Simulation summary

Compound; Space group; System; Method; Remark; Strontium-87 Fermi-contact hyperfine coupling [MHz]; Axial part (A∥ − A_iso)/2 of the ⁸⁷Sr hyperfine interaction [MHz]
ferroelectric orthorhombic hafnia; -; Sr_Hf-Sr_Hf, charge 0, spin 1, about C1 symmetry, nucleus: Sr with 8 O at 2.31 to 3.09 Å, part of the defect, 3.35 Å from the atom with the most spin; PBEsol on HSE06 geometries; "the electron may be partly the host's own; the isotropic part lacks core polarization"; 0.12; -0.04
HfZrO4; Pc; Mg on Hf's site next to Sr on Hf's site, polar orthorhombic phase, Hf and Zr in alternate (001) planes, charge -1, spin 1/2, about C1 symmetry, nucleus: Sr with 7 O at 2.32 to 2.49 Å, part of the defect, 3.2 Å from the atom with the most spin; r2SCAN on HSE06 geometries; "this charge is never the stable one; the isotropic part lacks core polarization"; -12.3; -3.63